Simulation summary

diamond cubic Si (space group Fd-3m), Pt on Si's site next to Sn on Si's site, charge +1, spin 1/2, about Cs symmetry, nucleus: Si with 1 Pt at 2.34 Å and 3 Si at 2.34 to 2.39 Å, 4.04 Å from the atom with the most spin, mean of 2 alike / DD-PBE0 on HSE06 geometries / Voronoi atomic spin population ρ: 0.066 electrons
Si3N4-covered Si(001), N vacancy with added 2 F (charge 0; spin moment 1 μB; at the interface; nearest its centre are F at 1.2 Å, F at 1.2 Å and Si at 1.9 Å) in a stack / PBEsol on HSE06 geometries (remark: atoms' shifts narrowly missed their lab check; one small model of the interface) / defect-induced initial-state ΔEB(Si 2p) for one atom at a distance of 3.9 Å from the defect center: 0.13 eV / defect-induced initial-state ΔEB(Si 2p) for one atom at a distance of 4.1 Å from the defect center: 0.05 eV / defect-induced initial-state ΔEB(N 1s) for one atom at a distance of 4.6 Å from the defect center: 0.07 eV / defect-induced initial-state ΔEB(Si 2p) for one atom at a distance of 4.8 Å from the defect center: -0.03 eV
Si-on-B substitutional defect paired with a neighbouring H adatom in unsupported monolayer h-BN / r2SCAN+rVV10 (remark: depends on the cell's size; not checked against measurements) / formation energy when neutral (from diamond-structure Si, H2 gas and α-B): 1.19 eV
Pd(111) (clean surface), Si atom (in SiH; bonded to H, and to 3 Pd of the surface) of reacted SiH2I2 (split into SiH (on Pd), H (on Pd) and 2 × I (on Pd)), surface coverage 0.95 nm⁻² / r2SCAN+rVV10 (remark: other products may be lower) / length of the Si–H bond: 1.49 Å / distance from Si to the nearest surface Pd atom: 2.23 Å / longest adsorbate–surface Si–Pd bond: 2.25 Å / height z (z = 0 at the top heavy atom of the adsorbate-free surface): 1.6 Å
polar o-HfO2 co-doped on the cation sublattice with La (3.12%) and V (3.12%), zero stress, single Hf30LaVO64 SQS cell, homogeneous polarization switching with polar and spacer layers interchanged / r2SCAN+rVV10 (remark: not checked against measurements) / E_reversed − E_initial (dopants fixed in place): -1.0 meV per formula unit / spontaneous polarisation along c, taken as half the switched charge: 49.1 μC cm⁻²
beta-SiC, Si_C center, 3C polytype, charge +1, spin 1/2, about Cs symmetry, nucleus: Si with 3 C at 1.86 to 1.88 Å and 1 Si at 2.16 Å, 2.16 Å from the atom with the most spin, mean of 2 alike / HSE (remark: the isotropic part lacks core polarization) / eigenvalue of A(²⁹Si) closest to zero: 1.43 MHz / middle principal silicon-29 HFC value by magnitude: 9.94 MHz / ²⁹Si A-tensor eigenvalue of greatest magnitude: 10.6 MHz
Si vacancy near the pseudomorphic Si/Si0.75Ge0.25(001) interface, 2.0 Å into the Si from interface 1, at a site bonded to 4 Si, Fermi level at the VBM of Si0.75Ge0.25, against Si / r²SCAN (remark: one site in one model; not checked against measurements) / formation energy of the defect with charge q = -2: 4.81 eV
amorphous In-Ga oxide (In:Ga = 2:1), O atom (neighbours Ga at 1.92 Å (which has 5 O), In at 2.04 Å (5 O), In at 2.13 Å (5 O)), defect-free, quenched sample 3, 1 eV broadening, energy scale calibrated to ZnO's measured peak / LAK with a full core hole on r2SCAN geometries (remark: not checked against measurements; a learned potential made the glass) / O K-edge σ_abs at peak 1 of 5: 0.58 Mb / O K-edge absorption cross section at the 2nd of 5 peaks: 0.77 Mb / σ_peak (O K-edge XAS, peak 3 of 5): 0.75 Mb / absolute height of the 4th of 5 oxygen K-edge XAS peaks: 0.68 Mb / absolute height of the 5th of 5 oxygen K-edge XAS peaks: 0.48 Mb
a-Ga-Zn-O (cation ratio Ga:Zn = 1:1), Ga atom (bonded to 4 O; 3.85 Å from the defect) at an O vacancy holding two H (charge +2; as one H on metal and a hydroxyl; the missing O was bonded to 2 Ga and 1 Zn; nearest metals Ga at 1.7 Å, Ga at 1.9 Å, Zn at 2.3 Å, Zn at 2.7 Å and Ga at 3.4 Å) / r²SCAN (remark: such values missed their lab check; a learned potential made the glass; the sign means little, as η is near 1) / C_Q (e²qQ/h) of ⁷¹Ga: -22.2 MHz / EFG asymmetry parameter η: 0.97
monoclinic HfO2 (space group P2_1/c, No. 14), Sc_Hf–Ta_Hf complex, charge +1, spin 1/2, about C1 symmetry, nucleus: Ta with 7 O at 1.94 to 2.23 Å, part of the defect, 5.35 Å from the atom with the most spin / HSE (remark: transition-metal guests' couplings missed their lab check; the PAW potential made test molecules' isotropic parts too large; the isotropic part lacks core polarization; in a test radical the isotropic part was over 25% off the all-electron value) / smallest-magnitude principal value of the ¹⁸¹Ta hyperfine coupling tensor: -0.07 MHz / ¹⁸¹Ta principal hyperfine constant of second-largest magnitude: -0.20 MHz / ¹⁸¹Ta hyperfine tensor principal value of largest magnitude: -0.22 MHz
CH3OH adsorbed on the Ru(0001) surface precovered with 2.0 × 10^14 CH2CHCHCH2/cm², in-plane cell area 1.02 nm² / r2SCAN+rVV10//rev-vdW-DF2 (remark: the same calculation in rev-vdW-DF2 missed its lab check on clean surfaces) / adsorption energy, with more negative values meaning stronger binding: -0.70 eV
Si on Hf's site near the interface of monoclinic HfO2(001) on amorphous SiO2, distance from interface 1 into m-HfO2: 1.3 Å, site bonded to 7 oxygen atoms / HISS (remark: one site in one model; involves a charge at which the stack's own anions bond to each other; the same calculation in HSE06 missed its lab check) / trap level Et(+2/0) above EV of monoclinic HfO2: 1.70 eV
a-In-Zn-O (cation ratio In:Zn = 1:2), Zn atom (bonded to 4 O at 1.96 to 2.05 Å), sample 5, generated by quenching, no defect introduced / r2SCAN with semicore states (remark: such values missed their lab check; a learned potential made the glass) / ⁶⁷Zn quadrupolar coupling constant C_Q: -18.4 MHz
gaseous Ru(CO)(NH3), name: ammine(carbonyl)ruthenium / binary-encounter-Bethe (BEB) theory on Hartree-Fock orbitals with an ωB97M-V threshold (remark: not checked against measurements) / σ_ion (total, electron impact, 8 eV): 0.320 Å²
a-In-Ga-O (cation ratio In:Ga = 1:5), Ga atom (bonded to 4 O; to 5 O without the defect; 2.19 Å from the defect) at an O vacancy with one H 4.1 Å away (charge +1; as H on metal; the missing O was bonded to 3 Ga; the metals nearest to the vacant site are Ga at 2.2 Å, Ga at 2.6 Å, Ga at 2.9 Å, Ga at 3.1 Å and Ga at 3.1 Å) / r²SCAN (remark: not checked against measurements; a learned potential made the glass; without the cell's charged background, about 0.2 eV higher per unit of positive charge; with the core hole its sign may differ) / Ga 1s binding energy shift in the initial-state approximation, relative to the Ga mean in the pristine film: 0.76 eV / Ga 1s binding energy shift without final-state effects, relative to the same atom in the absence of the defect: 0.34 eV
the reaction Al(CH3CH(CH2)CH3)Cl* → Al(CH3CH(CH2)CH3)* + Cl* on Al-terminated D023-ZrAl3(110) / optB88-vdW//rev-vdW-DF2 (remark: this method puts whole depositions too far uphill) / ΔE of reaction with adsorbates at infinite separation: 0.06 eV